Calculated properties

* Ba₃Nb₄O₁₂ (#229), spin-orbit: if heavy: anisotropic Eliashberg theory in r2SCAN anisotropic Eliashberg Tc (r2SCAN, with any spin-orbit correction) 0.0 K
* C₃Mo₂Ti₂ (#12), spin-orbit: if heavy: anisotropic Eliashberg theory in r2SCAN anisotropic Eliashberg Tc (r2SCAN, with any spin-orbit correction) 0.2 K
* C₆Ca₂Zn (#164), spin-orbit: if heavy: anisotropic Eliashberg theory in r2SCAN anisotropic Eliashberg Tc (r2SCAN, with any spin-orbit correction) 0.2 K
* N₆Ti₇ (#148), spin-orbit: if heavy: anisotropic Eliashberg theory in r2SCAN anisotropic Eliashberg Tc (r2SCAN, with any spin-orbit correction) 0.8 K
* Mo₃Si₃Tc₂ (#87), spin-orbit: if heavy: anisotropic Eliashberg theory in r2SCAN anisotropic Eliashberg Tc (r2SCAN, with any spin-orbit correction) 16.1 K
* Al₂B₅ (#12), spin-orbit: if heavy: anisotropic Eliashberg theory in r2SCAN anisotropic Eliashberg Tc (r2SCAN, with any spin-orbit correction) 1.3 K
* rock salt yttrium monosulfide, spin-orbit: if heavy: anisotropic Eliashberg theory in r2SCAN anisotropic Eliashberg Tc (r2SCAN, with any spin-orbit correction) 4.9 K
* Al₂CuGa₂ (#139), spin-orbit: if heavy: anisotropic Eliashberg theory in r2SCAN anisotropic Eliashberg Tc (r2SCAN, with any spin-orbit correction) 1.4 K
* NbGe2 (Fddd), spin-orbit: if heavy: anisotropic Eliashberg theory in r2SCAN anisotropic Eliashberg Tc (r2SCAN, with any spin-orbit correction) 1.2 K
* CN₄Ti₅ (#87), spin-orbit: if heavy: anisotropic Eliashberg theory in r2SCAN anisotropic Eliashberg Tc (r2SCAN, with any spin-orbit correction) 6.6 K
* LiBe3Al4B4 (P-43m), spin-orbit: if heavy: anisotropic Eliashberg theory in r2SCAN anisotropic Eliashberg Tc (r2SCAN, with any spin-orbit correction) 0.0 K
* Ti₅Si₃ (pentatitanium trisilicide) (#140), spin-orbit: if heavy: anisotropic Eliashberg theory in r2SCAN anisotropic Eliashberg Tc (r2SCAN, with any spin-orbit correction) 0.4 K
* NOY₃ (#12), spin-orbit: if heavy: anisotropic Eliashberg theory in r2SCAN anisotropic Eliashberg Tc (r2SCAN, with any spin-orbit correction) 0.4 K
* C₃OSc₃Zr (#47): anisotropic Eliashberg theory in r2SCAN anisotropic Eliashberg Tc (r2SCAN, with any spin-orbit correction) 0.6 K
* NbSeZr₂ (#129), spin-orbit: if heavy: anisotropic Eliashberg theory in r2SCAN anisotropic Eliashberg Tc (r2SCAN, with any spin-orbit correction) 5.6 K
* GeP₃ (germanium triphosphide) (#166), spin-orbit: if heavy: anisotropic Eliashberg theory in r2SCAN anisotropic Eliashberg Tc (r2SCAN, with any spin-orbit correction) 0.3 K